cubic TiCu₅ [No. 216]
functional: r²SCAN
volume per atom: 12 Å³/atom

thortveitite-type scandium digermanate
functional: MACE-MPA-0+D3(BJ) (machine-learned potential)
volume per atom: 13 Å³/atom

trigonal palladium(IV) oxide [No. 164]
functional: rVV10
remark: doubtful: it relaxed to a cell whose proportions differ from the given one's by over 8%; without LO-TO splitting
highest phonon wavenumber at q = 0 (without LO–TO splitting): 546 cm-1

NbPt [P4/mmm]
functional: BEEF-vdW
Debye temperature from elastic constants: 358.6 K

rhombohedral NaRhF₆ [No. 148], (0001) plane strained biaxially by -2.4%, remaining dimensions unchanged
functional: r²SCAN
density of states N(E) averaged over approximately EF ± 0.2 eV: 0.674 states/eV per atom
degree of spin polarisation around EF: -100 %
maximum spin magnetic moment on a single atom: 1.096 Bohr magnetons

tetragonal SrPt₂In₂ [No. 139]
functional: BLYP
density of states N(E) averaged over approximately EF ± 0.2 eV: 0.509 states/eV per atom

trigonal Cs₆OTeS [No. 156]
functional: GGA-PBEsol
volume per atom: 38 Å³/atom

tetragonal In₄GaAs₅ [No. 82]
functional: PET-MAD-S 1.6 (machine-learned potential)
G_Hill: 27.87 GPa
Young's modulus (Voigt–Reuss–Hill average): 71.78 GPa
elastic constant C11: 87.35 GPa
elastic constant C12: 37.40 GPa
elastic constant C13: 44.62 GPa
elastic constant C33: 79.84 GPa